DFT results

Calculations on ordered Ta0.5Nb0.5NiGa (P-4m2, No. 115) with DFT (r2SCAN) yield a highest zone-center phonon frequency of the computed cell of 281.8 cm^-1 and a formation energy referenced to the F-43m phases of TaNiGa and NbNiGa of -0.225 meV atom⁻¹.